With DD-RSH-CAM, we obtain for an As-on-F substitution in fluorite CaF₂ a nearest-neighbour As–F distance, charge state +6 of 1.68 Å, an off-center displacement of As (charge state +6) of 0.00 Å, a nearest-neighbour As–F distance, charge state +4 of 1.76 Å, an off-center displacement of As (charge state +4) of 1.79 Å, a nearest-neighbour As–F distance, charge state +3 of 1.79 Å and an off-center displacement of As (charge state +3) of 1.93 Å.